| crystal | symmetry | functional | magnetization M [μB per atom] |
|---|---|---|---|
| LaLuTi₂O₅S₂ | I4mm | r2SCAN | 0.00 |
| CsIr3Te8 | C2/m | r2SCAN | 0.00 |